Simulation summary

[r²SCAN] orthorhombic Ge2 Ni1 O36 Sr18 Ti6 (Fmmm): bulk modulus = 137 GPa
[r²SCAN] hexagonal N22 Nb3 Si8 Ti2 W5 (P-6m2) (remark: the magnetic order is undecided): largest atomic moment = 0.34 μB, magnetisation = 0.00 T, size of the spin polarisation at Fermi level = 0.00 %, lead of parallel spins over the best other order = -1 meV per magnetic atom
[r2SCAN+rVV10] monoclinic B3 F11 N2 O2 (C2): volume = 12 Å³ per atom
[r2SCAN+rVV10] MgZnTe2 (I-42d): energy of formation = -0.8 eV per atom
[r2SCAN+rVV10] monoclinic As1 B1 F4 Zn2 (Cc): density = 3.74 g/cm³, energy above competing phases = 14 meV/atom, cohesive energy = 4.11 eV/atom
[ensemble Monte Carlo (on r2SCAN's valleys corrected by HSE06)] Li3Mg2ZnAs3 (I-4m2), bands: hse06, direction: fastest, kelvin: 300, field: 100, length: 50: electron mobility along the field by Monte Carlo = 220 cm²/(V s)
[r2SCAN+rVV10] KSb2O4 (Fd-3m): spin polarisation of the current, negative for the minority spin = -99 %, root-mean-square Fermi velocity = 1.08 10⁵ m/s, lowest plasma frequency of any direction = 0.50 eV, resistivity times mean free path = 224.2 10⁻¹⁶ Ω m², resistivity times mean free path, along the best axis = 224.2 10⁻¹⁶ Ω m², resistivity times mean free path, along the worst axis = 224.2 10⁻¹⁶ Ω m²
[r²SCAN] Bi2CdSnS5 (P3m1): density = 5.94 g/cm³, energy above competing phases = 54 meV/atom, cohesive energy = 3.10 eV/atom
[r²SCAN] Ca4Y2Pb2CO (P4/mmm), (201) surface: surface energy = 1.1 J/m²
[r²SCAN] full-Heusler Co2HfSn: density = 11.45 g/cm³, energy above competing phases = -59 meV/atom, cohesive energy = 5.16 eV/atom, states at Fermi level = 0.18 per eV per atom [experimental value: density 11.56 g/cm³ (AlCu2Mn type, X-ray density)]
[r²SCAN] orthorhombic Ca1 Y1 Zn4 (Immm): shear modulus = 37 GPa, Young's modulus = 91 GPa
[r²SCAN] cubic Cu4 Hg1 Sn1 (F-43m): spin polarisation of the current, negative for the minority spin = 0.00 %, lowest plasma frequency of any direction = 6.47 eV, highest plasma frequency of any direction = 6.47 eV, resistivity times mean free path = 12.4 10⁻¹⁶ Ω m², resistivity times mean free path, along the best axis = 12.4 10⁻¹⁶ Ω m², resistivity times mean free path, along the worst axis = 12.4 10⁻¹⁶ Ω m²
[r2SCAN+rVV10] trigonal CaI2 (calcium iodide) (P-3m1): energy of formation = -1.8 eV per atom [experimental value: formation enthalpy -1.85 eV/atom (298 K)]
[r2SCAN+U] tetragonal Al8 Mn3 O16 Zn1 (P-4m2): density = 4.26 g/cm³, energy above competing phases = 2 meV/atom
[G0W0@r2SCAN, with spin-orbit coupling where it matters, at 300 K] cubic ordered InAs0.875P0.125 (F-43m): density-of-states mass of the holes by G0W0 = 0.62 mₑ
[HSE06] orthorhombic Ag1 Al1 As2 K2 (Cmce): highest vibration at Γ, without the longitudinal shift, in HSE06 = 343 cm⁻¹, strength of the strongest infrared line in HSE06 = 500 km/mol per formula unit, strength per volume of all the infrared lines in HSE06 = 8.74 km/mol per Å³, share of the strongest infrared line in the strength of all, in HSE06 = 37 %, frequency of the strongest infrared line in HSE06 = 255 cm⁻¹
[r²SCAN] hexagonal Dy1 Ga1 Sn1(11-20) surface (P6_3/mmc): surface energy = 0.6 J/m²
[Boltzmann equation in r2SCAN] monoclinic Au2 O4 Zn1 (C2/m), temperature: 300: mean lattice thermal conductivity at 300 K by the Boltzmann equation in r2SCAN = 10.98 W/(m K), lattice thermal conductivity in its worst direction at 300 K by the Boltzmann equation in r2SCAN = 8.73 W/(m K), ratio of the best direction's lattice thermal conductivity to the worst's at 300 K by the Boltzmann equation in r2SCAN = 1.48, mean width of the phonons, as a share of their frequency, at 300 K by the Boltzmann equation in r2SCAN = 2.00 %, share of the lattice thermal conductivity that is tunnelling between modes at 300 K by the Boltzmann equation in r2SCAN = 3.00 %
[r²SCAN] orthorhombic Na1 O32 Sc1 Ti15 (Pmm2), gap: HSE06, wavelength: 589, thickness: 500: theoretical Kane energy of the transition across the least direct gap = 1.17 eV
[r2SCAN+rVV10] orthorhombic Ag1 Cd1 Rb1 Te2(102) surface (Pnma): surface energy = 0.4 J/m²
[r²SCAN] tetragonal Ag1 As3 Hg2 O12 Sr2(100) surface (I4_1/acd) (remark: may be polar): surface energy = 0.9 J/m²
[r²SCAN] tetragonal Al1 As1 Ir1 O3 Sr2 (P4/nmm): energy of formation = -2.4 eV per atom
[r²SCAN] Ba2Pd (P42/mnm), (310) surface: surface energy = 0.5 J/m²
[r2SCAN+rVV10] tetragonal Ag2 Mg1 Si1 Te4 (I-4): bulk modulus = 46 GPa
[r²SCAN] Sc3Zr2N5 (R-3m), spin-orbit: if heavy: phonon-limited resistivity at 300 K along the best direction in r2SCAN, with any correction for spin-orbit coupling = 14.34 μΩ cm, ratio of the highest to the lowest resistivity by direction in r2SCAN, with any correction for spin-orbit coupling = 2.03, phonon-limited resistivity at 77 K by Ziman's formula = 0.89 μΩ cm, rise of the phonon-limited resistivity with temperature at 300 K in r2SCAN, with any correction for spin-orbit coupling = 0.479 % per K, Drude lifetime of the electrons at 300 K in r2SCAN, with any correction for spin-orbit coupling = 10.0 fs, plasma energy in r2SCAN, with any correction for spin-orbit coupling = 5.32 eV
[r²SCAN] triclinic Al7 O23 P5 (P1): shear modulus = 28 GPa, Young's modulus = 69 GPa
[a learned potential, on a structure that the potential relaxed and DFT didn't] rhombohedral Ga4 O10 Sc3 (R-3m): volume by a learned potential, on a structure that it relaxed and DFT didn't = 11.42 Å³ per atom, formation energy by a learned potential, on a structure that it relaxed and DFT didn't = -2.865 eV per atom, energy above rivals by a learned potential, on a structure that it relaxed and DFT didn't = 115 meV per atom
[r²SCAN] orthorhombic SiTe2 (silicon ditelluride) (Fdd2): net moment = 0.0 μB per atom
[r²SCAN] monoclinic Ni2 Pd3 (C2/m): density = 10.78 g/cm³, energy above competing phases = 43 meV/atom, cohesive energy = 4.30 eV/atom, states at Fermi level = 0.75 per eV per atom
[r²SCAN] Co3InSnS2 (R-3m), temperature: 300: lattice thermal conductivity in its best direction at 300 K by the Boltzmann equation in r2SCAN = 6.42 W/(m K), mean lattice thermal conductivity with one isotope of each element at 300 K by the Boltzmann equation in r2SCAN = 5.58 W/(m K), share of the heat-carrying phonons' scattering that is by four-phonon collisions at 300 K by the Boltzmann equation in r2SCAN = 11.9 %, free path beyond which half of the heat is carried at 300 K by the Boltzmann equation in r2SCAN = 15.4 nm, lattice thermal conductivity along a at 300 K by the Boltzmann equation in r2SCAN = 6.42 W/(m K), lattice thermal conductivity along b at 300 K by the Boltzmann equation in r2SCAN = 6.42 W/(m K)
[r²SCAN] rhombohedral Al1 Co4 Mn2 Sn1(0001) surface (R-3m): surface energy = 2.1 J/m²
[G0W0 with spin-orbit coupling] CuAu-ordered GaSb0.5As0.5: theoretical band gap = 0.5 eV [experimental value: GaSb0.5As0.5 (alloy, F-43m): band gap 0.81 eV]